Crystal  Space group  Case  Functional  Remark  Result
alpha-Al2O3  R-3c  Pb on Al's site, charge 0, spin 1/2, about C3 symmetry, nucleus: O with 3 Al at 1.84 to 1.96 Å and 1 Pb at 2.33 Å, 2.33 Å from the atom with the most spin, mean of 3 alike  r2SCAN on HSE06 geometries  in a test radical the isotropic part was over 25% off the all-electron value  isotropic ¹⁷O hyperfine coupling a -24.5 MHz; axial ¹⁷O hyperfine coupling b (A∥ = a + 2b) -7.87 MHz
CH2CCHCCH(ads) on Ir(100)  -  -  optB88-vdW//rev-vdW-DF2  the same calculation in rev-vdW-DF2 missed its lab check on binding energies  harmonic free energy of adsorption at 10 Pa (200 °C) -3.90 eV; harmonic free energy of adsorption at 10 Pa (300 °C) -3.56 eV; harmonic free energy of adsorption at 10 Pa (400 °C) -3.23 eV
Ga-site-doped GaSb (F-43m) with 5.5×10²⁰ Ca atoms per cm³ (3.12% of that sublattice)  -  dopants neutral and periodically arranged, cell fixed at undoped r2SCAN+rVV10, Wyckoff site symmetry 3m, no SOC  TASK on r2SCAN geometries  the same calculation in HSE06 missed its lab check; another form is close in energy, and other methods may prefer it  rise of the absorption edge 0.445 eV; optical effective mass of the holes 0.342 m_e; unscreened plasma energy 1.49 eV
hafnon (hafnium silicate)  -  Fe atom occupying a Hf lattice site (FeHf), charge 0, spin 3, about C1 symmetry, nucleus: O with 1 Si at 1.63 Å, 1 Fe at 2.11 Å and 1 Hf at 2.26 Å, 2.11 Å from the atom with the most spin  PBEsol on HSE06 geometries  the ground state is unsure; not a gapped ground state in this method; the sign means little, as η is near 1  quadrupole coupling eQVzz/h of ¹⁷O 2.41 MHz
first transition state in the aqueous cleavage of the Si-O bond of Si(OH)F2-OSi(OH)3 (a cluster model of SiO2) by HO2⁻ (keeping its O-O bond)  -  3 further explicit waters, etchant at 1 mol/L, associative path; at this point: Si-O forms and H transfer  B3LYP-D4/C-PCM  -  Si-O distance (bond to the leaving group) 1.603 Å; magnitude of the imaginary frequency 618 cm-1; Si-O distance (forming bond) 2.604 Å; angle between the forming bond and the bond to the leaving group 83 degrees
amorphous 1:4:1 indium-gallium-zinc oxide  -  Zn atom (bonded to 4 O; 3.19 Å from the defect) at an O vacancy holding two H (charge +2; as one H on metal and a hydroxyl; the missing O was bonded to 1 In, 1 Ga and 1 Zn; nearest metals Ga at 2.1 Å, Zn at 2.2 Å, In at 2.7 Å, Ga at 2.8 Å and Zn at 3.1 Å)  r²SCAN  not checked against measurements; a learned potential made the glass; without the cell's charged background, about 0.2 eV higher per unit of positive charge; with the core hole its sign may differ  initial-state Zn 1s binding-energy shift (relative to its element's mean in the defect-free film) 0.28 eV; initial-state Zn 1s binding-energy shift (relative to the same atom without the defect) 0.26 eV
gas-phase ligand exchange Ti(N(CH3)2)2Cl2 + BH3 → TiH(N(CH3)2)2Cl + BH2Cl  -  -  collision-limit rate theory on ωB97M-V//ωB97X-D3(BJ)  not checked against measurements; no saddle was found, and the real rate may be far lower  log10 of an upper bound on the reaction probability per collision (100 °C, high-pressure limit) -11.6; log10 of an upper bound on the reaction probability per collision (200 °C, high-pressure limit) -9.0; log10 of an upper bound on the reaction probability per collision (300 °C, high-pressure limit) -7.3; log10 of an upper bound on the reaction probability per collision (400 °C, high-pressure limit) -6.1
Sr/Sn co-substituted wurtzite GaN with cation-site fractions of 12.5% Sr and 12.5% Sn  -  cell and ions relaxed to zero stress, single Ga36Sr6Sn6N48 SQS cell  HSE06 on r2SCAN+rVV10 geometries  this method missed its lab check  theoretical band gap (counting any defect levels) 1.28 eV
hydroxylated monoclinic ZrO2(-111), with 4.5 bridging OH per nm²  -  C atom (bonded to 3 H and C; one of 2 alike) of intact adsorbed Ru(EtCp)2, coverage 0.75 per nm²  r2SCAN ΔSCF on r2SCAN+rVV10 geometries  its lab check passed, but had no case like this  core-level C 1s binding energy (from the vacuum level of the adsorbate-free surface, calibrated to one measured line) 289.87 eV
N-doped amorphous Ga-Zn-O (one N_O, Ga:Zn = 5:1)  -  O site, originally CN = 3 with r(O–Ga) = 1.84, 1.86, 2.01 Å  HSE06  a learned potential made the glass; not checked against measurements, and a related check on crystals missed; one site in one model; may include the glass's own relaxation; includes a lasting rearrangement of the glass  transition level above valence band (+1/-1) 1.99 eV
layered Ruddlesden-Popper perovskite Sr4Zr3O10  -  single-domain (001) film, 0% epitaxial strain, P21/c phase, parent Ruddlesden-Popper axes a ≤ b, T = 0 K, fixed strain  PBEsol  not checked against measurements; the Ruddlesden-Popper cell can't hold tilts that may lower it  permittivity between fields of ±1 MV/cm (normal to the film) 22.3; polarization induced by 1 MV/cm (normal to the film) 1.88 μC/cm²; energy density stored at 1 MV/cm (normal to the film) 0.94 J/cm³
pristine Rh(111)  -  surface Rh atom (bonded to H and 9 Rh; 0.1 Å above the adsorbate-free surface's top heavy atom; one of 2 alike) beside the adsorbed product of the step C5H5* → C5H4* + H* (earlier: Cp is adsorbed alone), adsorbed at a surface density of 1.01 × 10¹⁴ per cm²  r2SCAN on r2SCAN+rVV10 geometries  the product may have lower forms  Bader charge of Rh (ground state) -0.02 e; Bader charge of Rh (with the core hole, counting its charge) -0.14 e